Computed values

Q: What does LAK give for MgZn2S2Se (P3m1) (+3% biaxial strain in the (0001) plane)?
A: The energy relative to the unstrained cell is 16.36 meV/atom and the mean in-plane stress, positive in tension is 4.038 GPa.